Computed values

We ran DFT (PBE) on low cristobalite (O$_{2}$Si) and found that its energy relative to the C2 structure is -38.19 meV/atom.

When wurtzite CSi (started as wurtzite) is calculated with DFT (r2SCAN), the energy relative to the C2 structure is -815.2 meV/atom.